First-principles data

## inward diffusion of H at the Si-terminated tetragonal MoSi2(112) surface, the most weakly bound atom of an adsorbed layer of 9.7 H atoms/nm² (8 per cell), with the others left on the surface, from its most stable site up to 2.15 Å deep to that 2.15 to 4.3 Å deep, no tunneling
rev-vdW-DF2 + harmonic transition-state theory results
remark: not checked against measurements
log₁₀(k/s⁻¹) at 200 °C: 9.9
log₁₀(k/s⁻¹) at 300 °C: 10.5
log₁₀(k/s⁻¹) at 400 °C: 10.9

## non-crystalline In-Ga oxide of metal composition In:Ga = 1:1, In atom (with a share of the trapped electrons; neighbours O at 2.14, 2.20, 2.31, 2.52 and 2.54 Å; nearest metal In at 3.04 Å; 2.67 Å from the defect) at interstitial H (charge -1; as a hydroxyl; nearest metals In at 2.4 Å, Ga at 2.5 Å, In at 2.5 Å, In at 2.7 Å and Ga at 3.0 Å)
LAK ΔSCF on r²SCAN geometries results
remark: not checked against measurements; a learned potential made the glass; metals trap two of the electrons, and in HSE06 such forms are almost never as stable as charge +1; includes a lasting rearrangement of the glass; without the cell's charged background, about 0.2 eV higher per unit of positive charge
In 3d binding energy relative to the average for indium in the defect-free film: -0.37 eV

## bcc Mo(110) / FeB-type HfSi(010) junction, listed from the bottom up, matched at 10:2 surface cells, strained by up to 2.8%, each crystal's close-packed rows turned from the last one's by 4°
r²SCAN results
remark: this method missed its lab check; an idealized interface; a lower structure may exist
adhesion work of HfSi atop Mo: 3.64 J/m^2

## gaseous TiF(NH3)⁻, triplet, anion of: amminefluorotitanium
B2GP-PLYP-D3(BJ)//ωB97X-D3(BJ) results
remark: the singlet is spin-contaminated, so the true gap is probably about twice this; spin-contaminated
singlet–triplet electronic energy gap (ES − ET): 0.38 eV

## low-density a-InGaZnO₄ (ρ = 5.53 g/cm³), Ga atom (bonded to 4 O at 1.80 to 1.88 Å), defect-free, quenched sample 2
HSE06 on r²SCAN geometries results
remark: such values missed their lab check; a learned potential made the glass
⁷¹Ga quadrupolar coupling constant C_Q: -21.1 MHz

## H atom loss on electron ionization of gaseous CF₃SO₃H leaving a rearranged CF₃SO₃⁺ cation and 2 free electrons, parent molecule: trifluoromethanesulfonic acid
ωB97M-V//ωB97X-D3(BJ) results
remark: not checked against measurements
thermochemical onset at 0 K: 13.13 eV

## bare Ru(0001), reaction Hf(NMe2)4 → Hf(NMe2)3* + NMe2* (Hf(NMe2)4 = tetrakis(dimethylamido)hafnium) at a full inhibitor layer of benzaldehyde (bound by benzaldehyde → C7H5O* + ½ H2; 2.5 per nm²), 1.57 nm² cell
r²SCAN+rVV10 results
remark: an unconfirmed saddle; the inhibitors move aside, over an unknown barrier
Bader partial charge on the reacting Ru atom in the transition-state structure: 0.21 e
Bader partial charge on the reacting Hf atom in the transition-state structure: 2.46 e
Bader partial charge on the reacting N atom in the transition-state structure: -1.10 e

## V_O in amorphous In-Ga-O (In:Ga = 2:1 at. ratio), 180-atom sample no. 7, Fermi level at the conduction band minimum, against ½O2
HSE06 results
remark: a learned potential made the glass; not checked against measurements; corrected for the glass's own relaxation
formation plus migration energy for long-range diffusion, from the lowest-energy site, charge state +2: 2.74 eV